{"compound": "low-density a-InGaZnO4 model with ρ = 4.75 g·cm⁻³", "system": "Ga atom (bonded to 4 O at 1.80 to 1.94 Å), defect-free quenched configuration #3", "method": "HSE06 on r2SCAN geometries", "remark": "such values missed their lab check; a learned potential made the glass", "quadrupole coupling C_Q of ⁷¹Ga [MHz]": 27.6}